When undoped BaTiO3 (tetragonal, P4mm) is measured, the band gap is 3.3 eV.
Q: What does r2SCAN+rVV10 give for Hf substituting for Ti (Hf_Ti) in tetragonal barium titanium oxide (P4mm) (doped with 25% hafnium)?
A: The computed widest gap near the Fermi level is 2.511 eV and the computed gap between filled and empty levels is 2.511 eV.